compound	space group	theory	remark	electron effective mass [m_0]
Ga2Al3P2As3	Cm, no. 8	DFT-r2SCAN	doubtful	0.34